| Compound | Theory | Remark | Terrace hopping barrier, upper terrace [eV] | Ed for hopping along the lower side of the step edge [eV] | Step-edge crossing barrier for a downward hop, referenced to the adatom at the upper edge [eV] | Ehrlich–Schwoebel barrier for hopping (step-descent saddle energy minus terrace saddle energy) [eV] | Ea for step descent by exchange (initial state at the upper step edge) [eV] | EES (exchange), descent saddle relative to terrace saddle [eV] |
|---|---|---|---|---|---|---|---|---|
| single Al atom adsorbed at the B step edge (triangular microfacet) of Cu(111) | PBEsol | the same calculation in r2SCAN+rVV10 missed its lab check on barriers; the adatom is metastable, as it's lower once it enters or rearranges the surface | 0.044 | 0.300 | 0.514 | 0.449 | 0.065 | 0.000 |